First-principles data

PuInOTe₂ (No. 129) by r2SCAN+rVV10 -> magnetization M 0.91 μB per atom
Cs3PuO4(OH)2·H2O (P21/c) by r2SCAN -> magnetization M 0.07 μB per atom
PdNi₆Sc₁₂ (No. 204) by r2SCAN -> magnetization M 0.20 μB per atom
Fe₃Cr₂SbP₆O₂₄ (No. 1) by r2SCAN+U -> magnetization M 0.14 μB per atom
PtCo₄Mo (No. 216) by r2SCAN -> magnetization M 1.05 μB per atom
ReNaBr₆ (No. 12) by r2SCAN+rVV10 -> magnetization M 0.25 μB per atom
Sc4GaSnO (Cmcm) by r2SCAN -> magnetization M 0.14 μB per atom
CoMn₂CrN (No. 123) by r2SCAN -> magnetization M 1.19 μB per atom